First-principles data

Formula  Space group  System  Method  Result
ordered Cd0.8Zn0.2O  R3m  temperature: 300 K  r²SCAN  lattice thermal conductivity (a) 7.7 W/(m K); lattice thermal conductivity (b) 7.7 W/(m K); lattice thermal conductivity (c) 4.7 W/(m K)
SrVTeO6  P312  temperature: 600 K  r²SCAN  lattice thermal conductivity (a) 2.2 W/(m K); lattice thermal conductivity (b) 2.2 W/(m K); lattice thermal conductivity (c) 1.4 W/(m K)
ordered Mg0.25Zn0.75S  Pm  temperature: 600 K  r²SCAN  lattice thermal conductivity (a) 7.2 W/(m K); lattice thermal conductivity (b) 7.8 W/(m K); lattice thermal conductivity (c) 6.2 W/(m K)
SrGeWO6  P312  temperature: 300 K  r²SCAN  lattice thermal conductivity 4.1 W/(m K); isotopically pure lattice thermal conductivity 4.2 W/(m K); lattice thermal conductivity in 100 nm grains 3.0 W/(m K); lattice thermal diffusivity 1.8 mm²/s; isochoric heat capacity 2.29 MJ/(m³ K); heat capacity weighted anharmonic linewidth percent of frequency 2.8